triclinic Rb$_2$SbBrCl$_6$ (P$\bar{1}$) was studied in r²SCAN+rVV10, where its shortest Sb–Cl bond length equals 2.40 angstrom, its shortest Rb–Cl bond length equals 3.18 angstrom and its shortest Br–Cl bond length equals 3.34 angstrom.